Formula  Symmetry  Case  Method  Result
Ti$_{2}$TaMo$_{2}$  #166  (0001) surface, 9.2 Å thick layer  DFT-LDA  DOS within ~0.2 eV of E$_{F}$ 1.250 states/eV per atom
Pd$_{2}$Ge$_{3}$  #62  (0 0 1) surface, 9.5 Å thick layer  GGA-PBEsol  work function Φ 4.59 eV